VNbCN in P4/nmm / PBEsol+DMFT / calculated bandgap 0.00 eV